First-principles data

1. SrZrO3 (R-3c): r2SCAN ΔE for O₂ release 11.92 eV per molecule, weight fraction released as O₂ in the first step 18.8 %
2. Cs₂NdBiO₅ (#74): r2SCAN (remark: the crystal is unstable) ΔE for O₂ release -5.23 eV per molecule
3. CsTlO2 (R-3m): r2SCAN (remark: the crystal is unstable) ΔE for O₂ release 1.76 eV per molecule
4. lithium rhodate(IV) (#12): r2SCAN ΔE for O₂ release 3.06 eV per molecule, weight fraction released as O₂ in the first step 2.9 %
5. K4RhO4 (I4/m): r2SCAN ΔE for O₂ release 4.83 eV per molecule, weight fraction released as O₂ in the first step 7.4 %
6. K2Li2PbO4 (C2/m): r2SCAN ΔE for O₂ release 2.83 eV per molecule, weight fraction released as O₂ in the first step 4.4 %
7. YCu₂O₄ (#88): r2SCAN ΔE for O₂ release 2.64 eV per molecule, weight fraction released as O₂ in the first step 2.9 %
8. Ba₂EuNbO₆ (#87): r2SCAN ΔE for O₂ release 8.45 eV per molecule, weight fraction released as O₂ in the first step 1.3 %
9. Cu2As2O7 (C2/m): vdW-DF3-opt2 (remark: the crystal is unstable) ΔE for O₂ release 1.91 eV per molecule
10. Ra₂NdBiO₆ (#87): r2SCAN ΔE for O₂ release 4.23 eV per molecule, weight fraction released as O₂ in the first step 1.8 %
11. Na₅TlO₄ (#59): r2SCAN (remark: the crystal is unstable) ΔE for O₂ release 3.37 eV per molecule
12. Cs₂Li₂PbO₄ (#2): r2SCAN (remark: the crystal is unstable) ΔE for O₂ release 0.23 eV per molecule
13. Rb₃MnO₄ (#11): a search for the first decomposition (r2SCAN+U), in part estimated by learned potentials (remark: the crystal is unstable) ΔE for O₂ release 5.11 eV per molecule
14. Mg₃VO₄ (#166), species: O2: r2SCAN ΔE for O₂ release 8.81 eV per molecule, weight fraction released as O₂ in the first step 4.9 %
15. dicalcium lead tetraoxide (#55): r2SCAN ΔE for O₂ release 2.35 eV per molecule, weight fraction released as O₂ in the first step 4.6 %
16. KRa₂IO₆ (#12): r2SCAN ΔE for O₂ release 2.85 eV per molecule, weight fraction released as O₂ in the first step 9.0 %
17. NaSr₃BiO₆ (#167): r2SCAN ΔE for O₂ release 3.51 eV per molecule, weight fraction released as O₂ in the first step 2.7 %
18. Fr₂KMnO₄ (#11): r2SCAN+U ΔE for O₂ release 5.86 eV per molecule, weight fraction released as O₂ in the first step 2.6 %
19. Na2Li2PbO4 (C2): r2SCAN (remark: the crystal is unstable) ΔE for O₂ release 2.82 eV per molecule
20. Cs₃CrO₄F (#140), species: O2, start: crystal: PBE ΔE for O₂ release 7.17 eV per molecule, weight fraction released as O₂ in the first step 4.0 %
21. Ba2ScRuO6 (Fm-3m): r2SCAN ΔE for O₂ release 5.37 eV per molecule, weight fraction released as O₂ in the first step 7.7 %
22. Cs2Na3TlO4 (Ibam): r2SCAN (remark: the crystal is unstable) ΔE for O₂ release 3.09 eV per molecule
23. Na₂CaPbO₄ (#13): r2SCAN (remark: the crystal is unstable) ΔE for O₂ release 3.27 eV per molecule
24. 2H-barium manganese trioxide (#194): r2SCAN ΔE for O₂ release 6.13 eV per molecule, weight fraction released as O₂ in the first step 1.7 %
25. double perovskite Ba₂LuRuO₆: r2SCAN ΔE for O₂ release 5.41 eV per molecule, weight fraction released as O₂ in the first step 6.2 %
26. Ba3Mn2O8 (R-3m), species: O2, start: crystal: a search for the first decomposition (r2SCAN), in part estimated by learned potentials ΔE for O₂ release 2.61 eV per molecule, weight fraction released as O₂ in the first step 2.5 %
27. sodium iodate (#62), species: O2: r2SCAN ΔE for O₂ release 1.21 eV per molecule, weight fraction released as O₂ in the first step 24.3 %
28. caesium peroxide (#71): r2SCAN ΔE for O₂ release 2.46 eV per molecule, weight fraction released as O₂ in the first step 5.4 %
29. post-perovskite CaRhO₃: r2SCAN ΔE for O₂ release 2.22 eV per molecule, weight fraction released as O₂ in the first step 4.2 %
30. MgAc2ZrO6 (C2/m): r2SCAN ΔE for O₂ release 11.80 eV per molecule, weight fraction released as O₂ in the first step 8.2 %
31. CsCuO₂ (#63): r2SCAN ΔE for O₂ release 2.70 eV per molecule, weight fraction released as O₂ in the first step 3.8 %
32. Li2LaNiO4 (I-42m): r2SCAN+U (remark: the crystal is unstable) ΔE for O₂ release -1.83 eV per molecule